First-principles data

We ran ωB97M-V/SMD//B3LYP-D4 with no outer waters on aqueous [Cd(C4H4O6)(H2O)5] (capped trigonal prismatic, singlet, ligand bound by 1 alcohol OH and 1 carboxyl O, protonated at alcohol O and coordinated alcohol O; ligand, in any protonation state: L-tartrate) and found that its Wiberg bond order from Cd to the ligand's carboxyl O is 0.11, its Wiberg bond order from Cd to the ligand's alcohol OH is 0.08, its lowest Wiberg bond order from Cd to water is 0.08 and its highest Wiberg bond order from Cd to water is 0.10.